Fe2PtNi (Cmmm) / LDA / DOS within ~0.2 eV of E_F: 0.650 states/eV per atom / average electron speed at the Fermi level: 4.169 10⁵ m/s / spin polarization near the Fermi level: -38.55 % / largest local spin magnetic moment μ_spin: 2.671 μB
PtTe4V (C2/m) / vdW-DF2 / DOS within ~0.2 eV of E_F: 0.543 states/eV per atom / spin polarization near the Fermi level: 47.69 % / largest local spin magnetic moment μ_spin: 1.660 μB
WMoRuB2 (Cmmm) / revPBE / DOS within ~0.2 eV of E_F: 0.738 states/eV per atom
Cl2CrO2Ti (Pmm2) / vdW-DF-cx+U / DOS within ~0.2 eV of E_F: 0.517 states/eV per atom / spin polarization near the Fermi level: 100 % / largest local spin magnetic moment μ_spin: 3.079 μB
BaBi2Ni2O (P4/mmm) / LAK (remark: doubtful) / DOS within ~0.2 eV of E_F: 0.565 states/eV per atom
DyHf2Zr (Pmm2) / PBEsol / DOS within ~0.2 eV of E_F: 2.390 states/eV per atom / average electron speed at the Fermi level: 1.036 10⁵ m/s / spin polarization near the Fermi level: -63.18 % / largest local spin magnetic moment μ_spin: 4.720 μB
N5Nb2Ti3 (R-3m), [11-20]–[0001] shear strain: +2.4% / PBEsol / DOS within ~0.2 eV of E_F: 0.403 states/eV per atom
NbWO5 (I4mm), on the lattice of TiWO5 / vdW-DF / DOS within ~0.2 eV of E_F: 0.273 states/eV per atom
Ag4Pd (Ccce) / PBE / DOS within ~0.2 eV of E_F: 0.287 states/eV per atom
HfO6V2 (C2) / PBE / DOS within ~0.2 eV of E_F: 0.217 states/eV per atom / spin polarization near the Fermi level: 99.86 % / largest local spin magnetic moment μ_spin: 1.041 μB
C15 TaV2 (Fd-3m), in the HfV2 lattice / r2SCAN+SOC / DOS within ~0.2 eV of E_F: 1.366 states/eV per atom
GeNi4Si3 (R3), (0001) biaxial strain, ε_∥ = -3.6%, ε_⊥ = 0 / PBEsol / DOS within ~0.2 eV of E_F: 0.345 states/eV per atom
Hg2O (Pn-3m) / PBE+U (remark: doubtful) / DOS within ~0.2 eV of E_F: 0.340 states/eV per atom
Ti4InAlC2 (P-6m2) / PBE / DOS within ~0.2 eV of E_F: 0.329 states/eV per atom
InPtSn (F-43m) / revPBE / DOS within ~0.2 eV of E_F: 0.312 states/eV per atom / average electron speed at the Fermi level: 10.65 10⁵ m/s
BaNi2PbSi (I4mm) / PBEsol / DOS within ~0.2 eV of E_F: 0.664 states/eV per atom
Ge2InScTe5 (P3m1), at 4 gigapascals / optB88-vdW / DOS within ~0.2 eV of E_F: 0.415 states/eV per atom
AsGaInN (P3m1), -1.2% [11-20] uniaxial strain / PW91 / DOS within ~0.2 eV of E_F: 0.120 states/eV per atom
Cs2HgBiCl6 (P4/mmm) / revPBE+D3(BJ) / DOS within ~0.2 eV of E_F: 0.200 states/eV per atom
Hg2Pb (Fd-3m) / PBE (remark: doubtful: the k-mesh, or the interpolation on it, may be too coarse) / DOS within ~0.2 eV of E_F: 0.568 states/eV per atom
Cd2MnO4Zn (P3m1), in the MgCd2ZnO4 lattice / PBEsol / DOS within ~0.2 eV of E_F: 0.089 states/eV per atom / spin polarization near the Fermi level: 57.53 % / largest local spin magnetic moment μ_spin: 4.209 μB
Mn (Fm-3m), at 4 gigapascals / PBE (remark: doubtful) / DOS within ~0.2 eV of E_F: 1.459 states/eV per atom / average electron speed at the Fermi level: 4.043 10⁵ m/s
CdBe2Ge2 (P4/nmm) / WC / DOS within ~0.2 eV of E_F: 0.206 states/eV per atom
CuNi (P-6m2), at 2.5 gigapascals / r2SCAN (remark: doubtful) / DOS within ~0.2 eV of E_F: 0.783 states/eV per atom / spin polarization near the Fermi level: -50.86 % / largest local spin magnetic moment μ_spin: 0.386 μB
HfN3Ta2 (P-3m1) / r2SCAN / DOS within ~0.2 eV of E_F: 0.354 states/eV per atom
SiTi (Cmmm), -2.4% [001] uniaxial strain / LDA / DOS within ~0.2 eV of E_F: 0.569 states/eV per atom / σ (uniaxial, tension positive): -4.605 GPa
antiperovskite Mn3NPd / PBE (remark: not the ground state) / DOS within ~0.2 eV of E_F: 0.830 states/eV per atom / spin polarization near the Fermi level: 7.14 % / largest local spin magnetic moment μ_spin: 2.731 μB
Mo3TaW4 (Cmmm) / r2SCAN / DOS within ~0.2 eV of E_F: 0.414 states/eV per atom
NbNiSi (F-43m) / WC / DOS within ~0.2 eV of E_F: 0.923 states/eV per atom / average electron speed at the Fermi level: 3.151 10⁵ m/s
S4SnTi (P2/m), at 4 gigapascals / LDA / DOS within ~0.2 eV of E_F: 0.186 states/eV per atom
CNb2S2, two-dimensional (2D) nanosheet, uniaxial strain ε_xx = +3%, x ∥ shortest lattice vector / r2SCAN / DOS within ~0.2 eV of E_F: 0.287 states/eV per atom
BC2Pd2 (I4/mmm) / PBE / DOS within ~0.2 eV of E_F: 0.351 states/eV per atom